Simulation summary

1. silicon monoselenide (SiSe) (space group Cmc2₁, no. 36), nanosheet, 1 layer: r2SCAN+D3(BJ) mean distance to the nearest neighbour 2.296 Å, height between the outermost atoms 4.226 Å, lattice constant a 3.494 Å, lattice constant b 3.967 Å
2. Pd₃Ti₃Ge₂Si(101̄0) surface (space group P6̄2m, no. 189), 17.0 Å film: r²SCAN mean distance to the nearest neighbour 2.532 Å, distance between the film's outermost nuclei 15.54 Å, shortest distance between two atoms 2.407 Å
3. CuPdHf₂(110) surface (space group P4/mmm, no. 123), 4.6 Å film: r²SCAN mean distance to the nearest neighbour 2.644 Å, distance between the film's outermost nuclei 2.381 Å, shortest distance between two atoms 2.632 Å
4. BaCu2In (space group R-3m), (11-20) surface, 9.0 Å film: r²SCAN mean distance to the nearest neighbour 2.709 Å, distance between the film's outermost nuclei 7.320 Å, shortest distance between two atoms 2.516 Å
5. CrCs₄Te₄(110) surface (space group I4̄2m, no. 121), 5.3 Å film: r²SCAN mean distance to the nearest neighbour 3.133 Å, distance between the film's outermost nuclei 4.561 Å, shortest distance between two atoms 2.559 Å
6. Ti₃Zr₃Ge₂Si(101̄0) surface (space group P6̄2m, no. 189), 6.1 Å film: r²SCAN mean distance to the nearest neighbour 2.638 Å, distance between the film's outermost nuclei 4.523 Å, shortest distance between two atoms 2.509 Å
7. GaIn₄P₅(100) surface (space group I4̄, no. 82), 18.3 Å film: HSE06 mean distance to the nearest neighbour 2.465 Å, distance between the film's outermost nuclei 17.81 Å, shortest distance between two atoms 2.284 Å
8. VTi₄Ge₃(101) surface (space group I4/mcm, no. 140), 11.1 Å film: r²SCAN mean distance to the nearest neighbour 2.562 Å, distance between the film's outermost nuclei 9.970 Å, shortest distance between two atoms 2.400 Å
9. La2Au (space group Pnma), (001) surface, 14.1 Å film: r²SCAN mean distance to the nearest neighbour 3.014 Å, distance between the film's outermost nuclei 12.61 Å, shortest distance between two atoms 2.964 Å
10. GaCuHf₂(110) surface (space group Fm3̄m, no. 225), 9.2 Å film: r²SCAN mean distance to the nearest neighbour 2.751 Å, distance between the film's outermost nuclei 7.695 Å, shortest distance between two atoms 2.673 Å
11. TaMg₂N₃(010) surface (space group C2/m, no. 12), 4.6 Å film: r²SCAN mean distance to the nearest neighbour 2.066 Å, distance between the film's outermost nuclei 3.309 Å, shortest distance between two atoms 1.978 Å
12. AlB2-type HfB2 (space group P6/mmm), (11-20) surface, 10.9 Å film: r²SCAN mean distance to the nearest neighbour 2.015 Å, distance between the film's outermost nuclei 9.541 Å, shortest distance between two atoms 1.726 Å
13. GaNi₂Ca₂C(100) surface (space group Immm, no. 71), 4.0 Å film: r²SCAN mean distance to the nearest neighbour 2.094 Å, distance between the film's outermost nuclei 3.254 Å, shortest distance between two atoms 1.755 Å
14. Cu₂AgNi(112̄0) surface (space group R3̄m, no. 166), 5.2 Å film: PBEsol mean distance to the nearest neighbour 2.426 Å, distance between the film's outermost nuclei 4.335 Å, shortest distance between two atoms 2.303 Å
15. fergusonite yttrium tantalate(110) surface (space group C2/c, no. 15), 9.5 Å film: HSE06 mean distance to the nearest neighbour 1.949 Å, distance between the film's outermost nuclei 8.588 Å, shortest distance between two atoms 1.837 Å
16. YInI6 (space group C2), sheet, 3 layers: HSE06+D3 mean distance to the nearest neighbour 2.940 Å, height between the outermost atoms 17.53 Å, mean spacing of the layers 7.041 Å
17. CsPo (space group P63/mmc), (11-20) surface, 9.3 Å film: r²SCAN mean distance to the nearest neighbour 3.539 Å, distance between the film's outermost nuclei 6.198 Å, shortest distance between two atoms 3.223 Å
18. radium oxide (RaO), (112̄0)-oriented film, about 12 Å thick, with Sr for the outermost Ra: PBEsol mean distance to the nearest neighbour 2.545 Å, height between the outermost atoms 9.682 Å, distance from a replaced site to the nearest atom of the rest of the film 2.478 Å
19. In₂Sc₂S(112̄0) surface (space group R3̄m, no. 166), 3.5 Å film: r²SCAN mean distance to the nearest neighbour 2.626 Å, distance between the film's outermost nuclei 2.171 Å, shortest distance between two atoms 2.486 Å
20. InCuHf₂(100) surface (space group I4/mmm, no. 139), 8.8 Å film: r²SCAN mean distance to the nearest neighbour 2.791 Å, distance between the film's outermost nuclei 6.803 Å, shortest distance between two atoms 2.686 Å
21. In₃Y₄Mg(100) surface (space group I4/mmm, no. 139), 10.5 Å film: r²SCAN mean distance to the nearest neighbour 3.223 Å, distance between the film's outermost nuclei 8.250 Å, shortest distance between two atoms 3.181 Å
22. Rh₅Fe₄Mg(110) surface (space group P4/mmm, no. 123), 4.2 Å film: PBEsol mean distance to the nearest neighbour 2.485 Å, distance between the film's outermost nuclei 2.441 Å, shortest distance between two atoms 2.424 Å
23. InHfSe₂(112̄0) surface (space group R3m, no. 160), 3.6 Å film: PBEsol mean distance to the nearest neighbour 2.695 Å, distance between the film's outermost nuclei 2.712 Å, shortest distance between two atoms 2.551 Å
24. Al₂GaIn₂Sb₅(100) surface (space group I4̄m2, no. 119), 4.5 Å film: HSE06 mean distance to the nearest neighbour 2.671 Å, distance between the film's outermost nuclei 3.458 Å, shortest distance between two atoms 2.606 Å